[RPBE//r2SCAN+rVV10] diamond(111), with one H on each top C atom, after adsorbing 2.3 O per nm², removal of one surface atom as CO2(g), 0.88 nm² cell (remark: not checked against measurements; an upper bound): E_rem, lowest value among the sites found, any ligands sourced from the surface = 2.27 eV
[r2SCAN+rVV10] hydroxyl-terminated hexagonal La₂O₃(0001) with a surface OH density of 10.0 nm⁻², surface O atom (bonded to 2 La, and to Ti of the adsorbate; level with the adsorbate-free surface's top heavy atom; one of 2 alike) beside the adsorbed product of the step O-H* + O-Ti(NMe2)3* → (O)2Ti(NMe2)2* + HNMe2 (earlier: Ti(NMe2)4 binds at O-H and loses NMe2 as HNMe2), θ = 0.83 nm⁻² (remark: one of several forms of this termination; the surface is metastable, as it has a lower form; the product may have lower forms): shortest O-La bond distance = 2.52 Å, length of the longest oxygen–lanthanum bond = 2.65 Å, bond length between surface O and adsorbate Ti = 1.77 Å
[optB86b-vdW] ZrSSe/SnSe₂ heterobilayer (top/bottom) in AbC/BaC stacking, upper layer Se-Zr-S bottom to top, stacking listed bottom to top, anions in uppercase, layers strained to a common in-plane lattice constant (remark: not checked against measurements): valence band edge Ev relative to the vacuum above the top surface = -5.992 eV, conduction band edge with respect to the vacuum level above the slab = -5.369 eV
[RPBE//rev-vdW-DF2] BH₂ adsorbate on Ir(211) precovered with acetylacetonate (acac) at an areal density of 1.6 nm⁻², 1.82 nm² cell, acac: acetylacetonate (remark: the same calculation in rev-vdW-DF2 missed its lab check on clean surfaces; the layer rearranges into a lower form than its reference; an adsorbed state may be short-lived; the search may have missed a lower arrangement of the layer; the clean surface's cell may differ in width): change in adsorption energy relative to the clean surface (positive = weaker binding) = 0.12 eV
[transition-state theory with Eckart tunneling on ωB97M-V//ωB97X-D3(BJ)] gas-phase ligand-exchange reaction InCl₃ + GeH₄ → InHCl₂ + GeH₃Cl (remark: not checked against measurements): log10 of the per-collision reaction probability at 100 °C in the high-pressure limit = -15.1, log10 of the per-collision reaction probability at 200 °C in the high-pressure limit = -12.6, log10 of the per-collision reaction probability at 300 °C in the high-pressure limit = -11.0, log10 of the per-collision reaction probability at 400 °C in the high-pressure limit = -9.8
[DFT (r2SCAN)] N_Si near the nitrided SiO₂/4H-SiC(112̄0) heterointerface, interface 1, 2.3 Å inside the 4H-SiC (remark: one site in one model; includes a wider rearrangement of the stack; the same calculation in HSE06 missed its lab check): thermodynamic transition level ε(+1/0) relative to the 4H-SiC valence band maximum = 1.37 eV
[RPBE//rev-vdW-DF2] Cl abstraction from adsorbed Al(CH₃CH(CH₂)CH₃)3Cl, yielding Al(CH₃CH(CH₂)CH₃)3* + Cl*, on the Al-terminated (110) surface of D023 ZrAl₃ (remark: a reactant or product has no intact minimum): ETS − EIS, with the adsorbed reactant as initial state = 0.47 eV
[optB88-vdW//rev-vdW-DF2] CH₂C(O)CHCC* → CHC(O)CHCC* + H* on Rh(100) (remark: not checked against measurements): energy change of the surface reaction, each species adsorbed on its own = 0.43 eV
[optB88-vdW on rev-vdW-DF2 geometries] Si(111), with one OH on each top Si atom, ordered monolayer of the aminosilane C16H37NSi (O-H* + R-SiMe2(NMe2) → O-SiMe2R* + HNMe2, R = dodecyl) (remark: this kind of calculation missed its lab check; at one density or more, includes a rearrangement of the surface): surface coverage that minimizes the energy per molecule (out of 2.23, 2.61 and 3.13) = 2.61 molecules/nm²
[r2SCAN + T-matrix and Boltzmann transport] monoclinic HfO₂, As interstitial, direction-averaged, q = +3, n_def = 1e20 cm⁻³, carrier-phonon scattering not included (remark: this method missed its lab check on dopants that give free carriers; the defect's scattering is probably a little low; the host's anharmonic force constants fit less well than usual): lattice contribution to the thermal conductivity at 200 K = 13.5 W/m-K, lattice contribution to the thermal conductivity at 400 K = 7.56 W/m-K, lattice contribution to the thermal conductivity at 600 K = 5.46 W/m-K
[PBEsol ΔSCF on r2SCAN+rVV10 geometries] MgO with a hydroxylated (111) face carrying bridging OH at an areal density of 13.1 nm⁻², F atom (in F5W; bonded to W; accepting 2 H bonds from O; one of 5 alike) of reacted WF6 (split into F5OW (with O from the slab, with no bond to the surface) and F (on Mg)), θ = 1.09 nm⁻² (remark: its lab check passed, but had no case like this; other products may be lower): F 1s BE (vs. E_vac of the adsorbate-free surface, one-point calibration to experiment) = 687.97 eV
[TASK] a-HfO₂/a-Al₂O₃ interface with a nearby oxygen vacancy, 0.9 Å into the a-Al₂O₃ from interface 1 (remark: one site in one model; shallow levels aren't counted; a lower structure may be missing): equilibrium charge state for EF = E_VBM of a-HfO₂ = 2 e, stable charge q with the Fermi energy at the amorphous HfO₂ conduction-band edge = 0.00 e
[PBEsol on HSE06 geometries] beta-Si₃N₄ (space group P6₃/m), Si-site Ir, charge -2, spin 1/2, about C1 symmetry, nucleus: Si with 4 N at 1.63 to 1.75 Å, 3.16 Å from the atom with the most spin (remark: the ground state is unsure): N↑ − N↓ in the atom's Voronoi cell = 0.008 electrons
[r2SCAN on HSE06 geometries] ZnO, O-site S, charge +1, spin 1/2, about C1 symmetry, nucleus: O with 4 Zn at 1.94 to 2.00 Å, 3.27 Å from the atom with the most spin, mean of 2 alike (remark: this charge is never the stable one; not fully relaxed; probably depends on the cell's size; sensitive to the k-mesh; in a test radical the isotropic part was over 25% off the all-electron value): ¹⁷O hyperfine coupling (Axx + Ayy + Azz)/3 = -6.37 MHz, anisotropic ¹⁷O hyperfine coupling constant b (A∥ = a + 2b) = -7.21 MHz
[HSE06 on r2SCAN geometries] amorphous multicomponent oxide with In, Ga and Zn cations in a mole ratio of 1:4:1, O atom (bonded to 2 Ga and 1 Zn; to 2 Ga and 2 Zn without the defect; 2.71 Å from the defect) at interstitial H (charge -1; as a hydroxyl; nearest metals Ga at 2.5 Å, Ga at 2.5 Å, Ga at 2.7 Å, Ga at 2.9 Å and Zn at 2.9 Å) (remark: such values missed their lab check; a learned potential made the glass; metals trap two of the electrons, and in HSE06 such forms are almost never as stable as charge +1; includes a lasting rearrangement of the glass): ¹⁷O quadrupole coupling constant (C_Q) = 5.85 MHz
[PBEsol (partly with r2SCAN force constants) + T-matrix and Boltzmann transport] beta-Ga₂O₃ (space group C2/m), Fe interstitial, q = +3, S = 5/2, without phonon–carrier scattering, n_def = 1×10²⁰ cm⁻³ (remark: the same calculation in r2SCAN missed its lab check on dopants that give free carriers; the defect's scattering is probably a little low; leaves out scattering by the defect's spin or reorientation; the longest shear waves are probably too slow; rough, as a distortion around the defect is nearly unstable): average rate of phonon scattering by defects at 1 THz = 3.1 ns⁻¹
[DFT (r2SCAN)] Pt2Al3 (space group P-3m1), free-standing 0.21 nm thick (01-12) film, 3 atomic layers, 300 K, current along [2-1-10], by projection on atomic spheres: relative contribution of atomic layer 1 from the top (aluminum) to the ballistic conductance = 9.7 %, relative contribution of atomic layer 2 from the top (aluminum and platinum) to the ballistic conductance = 80.7 %
[r2SCAN+rVV10] non-crystalline InGaZnO₄, reaction Ga-O + H2O → Ga-OH + H-O of one molecule with one Ga-O bond, at one 1.84 Å bond picked for a low transition state and for a low product, with the attacked Ga bonded to 4 O, and the leaving O to 2 Ga and 1 Zn at angles of 111° and 123° to the bond (remark: a learned potential made the glass; other bonds change too; the molecule splits at another bond first; the attacked bond doesn't fully break): ZPE correction to ΔE_rxn (relative to the separated gas molecule and glass) = 0.11 eV
[ωB97M-V/SMD//B3LYP-D4] second transition state in the aqueous oxidation of the Si-Si bond of Si(OH)F-Si on an edge of a ten-atom cage cut from silicon and capped with H, as on a (100) face (a cluster model of silicon) by H2O2 with F⁻, 3 further explicit waters, etchant at 1 mol/L, its parts already together, multistep oxidation; at this point: Si-O forms, Si-Si breaks, O-O breaks and 3 H transfers: WBI of the Si–Si bond to the leaving group = 0.63, IAO-derived charge of the silicon center = 1.31 e, IAO charge on the leaving Si = -0.07 e
[r2SCAN + harmonic transition-state theory] Ru2Al3 (space group I4/mmm), B migration by the interstitial mechanism, in the slowest direction, along [001] (remark: not checked against measurements): log10 diffusivity (m²/s, T = 100 °C) = -35.4, log10 diffusivity (m²/s, T = 400 °C) = -22.1, log10 diffusivity (m²/s, T = 800 °C) = -15.9, activation energy for diffusion from the Arrhenius slope at 400 °C = 2.22 eV, log₁₀[D₀/(m² s⁻¹)] at 400 °C = -5.5
[PBE0-D3(BJ)/SMD//B3LYP-D4] the aqueous cleavage of the Si-O bond of Si(OSiH3)(OH)2-OH (a cluster model of SiO2) by OH⁻, 3 further explicit waters, etchant at 1 mol/L, associative path (remark: this method missed its lab check; the change with temperature is unreliable): base-10 logarithm of the per-bond Eyring rate in s⁻¹ at 80 °C and an etchant concentration of 1 mol L⁻¹ = 3.5
[HSE06 on r2SCAN geometries] InP (space group F-43m), interstitial Be at the In core of the 30° Shockley partial, Burgers vector 1/6⟨112⟩, line along ⟨110⟩, glide plane (111), core structure: glide set, with its core atoms paired along the line, one defect per 16.7 Å of line (remark: not checked against measurements; includes the potential of a charged line, which depends on the cell): (+2/0) transition level above the bulk valence band maximum for the defect at the dislocation core = 1.06 eV
[binary-encounter-Bethe (BEB) theory on G0W0 levels//ωB97X-D3(BJ)] gaseous AlF3(NCMe), name: (acetonitrile)trifluoroaluminium (remark: this method missed its lab check): maximum total EI cross section = 11.5 Å²
[DFT (r2SCAN)] amorphous In-Zn oxide (In:Zn = 5:1), In atom (bonded to 5 O; 3.67 Å from the defect) at interstitial H (charge -1; as H on metal; nearest metals Zn at 1.8 Å, In at 2.0 Å, In at 3.3 Å, In at 3.3 Å and In at 3.4 Å) (remark: such values missed their lab check, which had only other elements; a learned potential made the glass; usually not the lowest form at this charge): ¹¹⁵In C_Q = 309 MHz, asymmetry parameter of the nuclear quadrupole interaction = 0.51
[r2SCAN on r2SCAN+rVV10 geometries] unsupported 8-cation-layer (001) slab cleaved from ferroelectric o-ZrO₂ (Pca21), polar axis: c, supercell: 1×2, negative-to-positive face transfer: 1 O²⁻ per 53 Å² (remark: not checked against measurements): vacuum level difference between the polar faces (positive minus negative) = -0.42 eV
[transition-state theory on r2SCAN+rVV10 with PBEsol's prefactor] lone Au adatom at a square-microfaceted A step on Zr(0001) (remark: this method missed its lab check on barriers; the slab's magnetism may be an artefact): terrace hopping rate per path at 25 °C = 2.1e+09 s⁻¹, terrace hopping rate per path at 100 °C = 7.6e+09 s⁻¹, terrace hopping rate per path at 250 °C = 3.4e+10 s⁻¹
[DFT (r2SCAN)] initially adsorbate-free Cu(111) slab with S added at an areal density of 18.2 nm⁻², recoil ejection of S from the surface, S recoil perpendicular to and away from the surface, outermost site, 3 S–Cu surface bonds, cell area 0.66 nm², 0 K: average S-Cu bond length to the surface before the kick = 2.19 Å, net atomic charge from Bader analysis of the S atom about to be kicked = -0.59 e, average net atomic charge (Bader) per Cu atom bonded to it before the recoil is applied = 0.50 e
[hybrid DFT (HSE06)] amorphous Al₂O₃ on an amorphous InGaZnO₄ substrate, Zn atom (bonded to 4 O at 1.95 to 2.17 Å and 1 F at 2.11 Å; bonded to the added F; 4.0 Å into the amorphous InGaZnO4 from the interface) at Sn on Ga's site with added F (charge 0; 2.8 Å into the amorphous InGaZnO4 from the interface) in a stack (remark: one small model of the interface; includes a wider rearrangement of the stack): IAO partial charge on Zn in the ground state = 1.55 e
[r2SCAN+rVV10//rev-vdW-DF2] Si₃H₈* → SiH₃SiHSiH₃* + H* step on Si-terminated NbSi₂(101̄2) at a CH₃O precoverage of 7.8 nm⁻², 1.53 nm² of surface per periodic cell (remark: the same calculation in rev-vdW-DF2 missed its lab check on clean surfaces' barriers; the surface itself rearranges; the layer rearranges into a higher form than its reference, and a lower one may exist; the barrier may be too low, as DFT didn't follow the whole path): reverse reaction barrier with respect to separately adsorbed products = 1.41 eV
[r2SCAN on HSE06 geometries] 4H-SiC (space group P6₃mc), Si-site Rh, 4H polytype, charge 0, spin 1/2, on the hexagonal site of Si, about Cs symmetry, nucleus: Rh with 4 C at 1.98 to 2.06 Å, part of the defect and with the most spin: N↑ − N↓ in the atom's Voronoi cell = 0.396 electrons
[rev-vdW-DF2//r2SCAN+rVV10] F/Si₀.₅Ge₀.₅(100)-(2×1) at a coverage of one F on each dimer atom, etch step (*Si)GeF3 + HF(g) → *SiH + GeF4(g) (HF breaking the last Ge-Si back bond; once the site has reacted with 2 F2), at the Ge that starts bonded to F at 1.70, F at 1.76, F at 1.76, F at 2.27 and Si at 2.37 Å, whose 2.37 Å bond breaks, 1.22 nm² cell (remark: r2SCAN+rVV10 missed its lab check on barriers; may include the relief of strain in an etched pit; one random arrangement of the alloy; other bonds change too): reverse barrier from the adsorbed products = 1.80 eV
[DFT (r2SCAN)] Ta2C (space group P-3m1), dissolved V, rich limits set by the pure elements or spontaneous vacancies, ignoring other compounds (remark: not checked against measurements): equilibrium activation energy for diffusion by the interstitial mechanism, relative to its most stable site (Ta-rich limit) = 8.06 eV, equilibrium activation energy for diffusion by the interstitial mechanism, relative to its most stable site (C-rich limit) = 9.15 eV